{"formula": "PbSnSTe", "sg": "R3m", "case": "(11-20) surface, 4.4 Å film", "xc": "PBE", "mean NN distance [Å]": 2.761, "separation of the film's two opposite outermost atomic planes [Å]": 2.229, "separation of the closest pair of atoms [Å]": 2.645}